Computed values

crystal, space group, case, theory, remark, result
Y₆FeSn₂, P6̄2m, "(101̄0)-oriented surface, 7.0-Å-thick slab", vdW-DF2, doubtful: it includes the strain energy of another functional's geometry, surface energy γ 1.00 J/m²
NaZnP, P6₃/mmc, -, DD-r2SCANH, -, calculated maximum gap around the Fermi energy 2.297 eV; calculated gap between the highest occupied and lowest unoccupied levels 2.297 eV
MgCu₂Se₂, R3̄m, "(112̄0)-oriented surface, 11.7-Å-thick slab", HSEsol, -, IP 5.56 eV
Mg₂Zn₃S₄Se, I4̄m2, -, r2SCAN+D3(BJ), -, calculated lowest direct band-gap energy E_dir 2.912 eV
Rb₂Se₅, C2/m, "(010)-oriented surface, 17.0-Å-thick slab", HSE12, -, IP 4.81 eV
Sc6GeTe4S, C2/m, -, PET-OMat-S (machine-learned potential), -, S-wave velocity of the polycrystalline material 2.453 km s⁻¹; Debye temperature derived from elastic moduli 283.2 K
Co2PtNi3, Amm2, "(010) surface, 3.9 Å film", PBEsol, -, net magnetic moment μ 1.11 Bohr magnetons per atom
In₂CuGa, P4/mmm, -, PBEsol, -, mean atomic volume 19.2 Å3/atom
Sc6In2O, Fm-3m, "(111) surface, 5.1 Å film", LDA, -, average DOS within approximately ±0.2 eV of the Fermi level 1.438 states/eV per atom
Cu₂GaAsSe₄, I4̄2m, -, r2SCAN, doubtful: the gap is so narrow that the bands may be crossed or inverted, calculated lowest direct band-gap energy E_dir 0.552 eV
Ba2Sc2O5, P4/mmm, "Y substituting for Ba (8-fold site), 1 in 8", DD-r2SCANH, doubtful, net spin magnetic moment per cell 0.500 μB; maximum local spin moment 0.018 μB
Ti₂V₄W₃, P3̄m1, -, MACE-MPA-0 (machine-learned potential), -, formation energy -0.02 eV atom⁻¹
Sr₂SnSb₂, P4/mbm, "(100)-oriented surface, 8.2-Å-thick slab", r2SCAN, -, surface energy γ 0.49 J/m²
CrPt₆Sb, P4/mmm, "neutral vacancy on the chromium sublattice, supercell size: 32 atoms, reference: pure elements", SevenNet-0 (machine-learned potential), -, defect formation enthalpy ΔHf 1.22 eV
CaRhCoP₂, I4̄m2, -, optPBE-vdW, doubtful: it includes the strain energy of another functional's geometry, formation energy -0.84 eV atom⁻¹
Li₂OsCl₆, R3̄, "tantalum substitutional on osmium, 1 out of 4", rVV10, -, ΔE_sub -4.77 eV